Computed values

## O–P bond cleavage in adsorbed PO, leaving O* and P*, on CoSi2(111) with Si termination
optB88-vdW//rev-vdW-DF2 results
remark: the same calculation in rev-vdW-DF2 missed its lab check
activation energy (Ea) relative to the adsorbed reactant state: 0.85 eV

## CH3N_ad → CH2N_ad + H_ad on Al-terminated γ-TiAl (110)
RPBE//rev-vdW-DF2 results
activation energy (Ea) relative to the adsorbed reactant state: 1.03 eV